Simulation summary

An O vacancy (charge +1; the missing O was bonded to 1 In, 1 Ga and 1 Zn; nearest metals Ga at 1.9 Å, Zn at 2.3 Å, In at 2.6 Å, Zn at 3.0 Å and In at 3.5 Å) in amorphous In-Ga-Zn oxide (In:Ga:Zn = 4:2:3) was studied in DFT-HSE06 (remark: not checked against measurements; a learned potential made the glass; it may ionize in a larger cell), where its E(q) − [E(q+1) + E(q−1)]/2 (positive means charge state q is never stable) equals 0.49 eV.

Within DFT-HSE06, interstitial H (charge 0; as H on metal; nearest metals Zn at 1.7 Å, Zn at 2.3 Å, Zn at 2.9 Å, Ga at 3.1 Å and In at 3.4 Å) in reduced-density amorphous InGaZnO4 (ρ = 5.24 g cm⁻³) (remark: not checked against measurements; a learned potential made the glass) is found to have an energy above the mean of the adjacent charge states, positive if this form is never stable, only the hydride counted at -1 of 1.91 eV.

Within DFT-HSE06, interstitial H (charge 0; as H on metal; nearest metals Zn at 1.8 Å, Ga at 2.8 Å, Zn at 2.9 Å, Zn at 3.0 Å and Zn at 3.2 Å) in amorphous In-Ga-Zn oxide (In:Ga:Zn = 1:3:6) (remark: not checked against measurements; a learned potential made the glass; the structure isn't a minimum in HSE06) is found to have an energy above the mean of the adjacent charge states, positive if this form is never stable, only the hydride counted at -1 of 2.17 eV.

An O vacancy with one H 2.9 Å away (charge 0; as H on metal; the missing O was bonded to 3 In and 1 Zn; the metals nearest to the vacant site are In at 2.1 Å, In at 2.2 Å, Zn at 2.3 Å, In at 2.3 Å and In at 3.6 Å) in amorphous In-Ga-Zn-O (In:Ga:Zn = 4:1:1) was studied in DFT-HSE06 (remark: not checked against measurements; a learned potential made the glass; it may ionize in a larger cell), where its E(q) − [E(q+1) + E(q−1)]/2 (positive means charge state q is never stable) equals 0.41 eV.